formula & functional & Si-F bond length in the transition state (breaking bond) [Å] & ν_imag of the transition state (magnitude, slab frozen) [1/cm] & net QTAIM charge on the adsorbate in the transition state [e] & zero-point energy correction to the forward activation energy [eV] \\
\hline
splitting of adsorbed SiFCH3 into adsorbed SiCH3 and one fluorine adatom on the silicon-terminated (210) face of HfSi (axis lengths b < c < a) & rev-vdW-DF2 & 2.27 & 125 & -0.66 & -0.02 \\